Calculated properties

## scheelite-type potassium tetraoxoruthenate(VII), rubidium substitutional on potassium, 1 in every 4 substituted
PET-OMat-S (machine-learned potential) results
substitutional energy: 0.02 eV

## Ti2GaC MAX phase (P63/mmc), Si substituting for Ga, 1 in 8
PET-OMAD-S (machine-learned potential) results
substitutional energy: -0.26 eV

## beta-B3Si, S-on-Si substitution (S(Si)) (site 2 of 2), 1 out of 8
HSE results
substitutional energy: -0.32 eV

## CaAgF4 (I4/mcm, #140), Br-on-F substitution (Br(F)), 1 out of 16
r²SCAN results
substitutional energy: 2.87 eV